Calculated properties

According to r2SCAN meta-GGA, C_O-H complex near the a-Al$_2$O$_3$/a-InGaZnO$_4$ interface (depth in a-InGaZnO$_4$ = 3.5 Å, relative to interface 2) (remark: one site in one model; one charge is only metastable; the passivant doesn't stay bonded at the defect; includes a wider rearrangement of the stack; an unsure charge correction; the same calculation in HSE06 missed its lab check) has a thermodynamic charge-state transition energy (+5/+4) measured from the valence band top of amorphous InGaZnO$_4$ of 3.17 eV.